Calculated properties

Task: estimate the HSEsol result for the Ta_Nb defect in Nb1 O8 V3 in C2/m, #12 (1/4 substitution).
Answer: net spin moment of the cell 16 μB and largest spin moment on one atom 1.177 μB